Calculated properties

formula  symmetry  case  functional  remark  orientationally averaged effective hole mass (harmonic average) [mₑ]
ordered Na₀.₅Li₀.₅Se  P-6m2  -  PBEsol  doubtful: the gap is so narrow that the bands may be inverted  0.966
Al2TaNbO8  Imm2  -  PBE  -  1.785
double perovskite barium zinc tungstate  -  -2.4% uniaxial strain along [110]  PBEsol  doubtful  0.759
In₂Ga₄ScAlSe₁₂  P1  +1.5% biaxial strain in the (010) plane  RPBE  -  0.695
Sr₂LaTaO₆  Pmm2  -  WC  doubtful  3.089
LaAgTa2O7  I-4m2  -1% uniaxial strain along [110]  r2SCAN+D3(BJ)  doubtful  2.517
ordered Mg₀.₅Zn₀.₅Cl₂  P-4m2  +2% uniaxial strain along [110]  LAK  -  1.796
YAgS2O8  Amm2  -  LDA  doubtful  1.489